Calculated properties

## Sb2SSeTe (space group C2/m), -3% biaxial strain in the (100) plane
r2SCAN+D3(BJ) results
volume per atom: 27.3 A^3/atom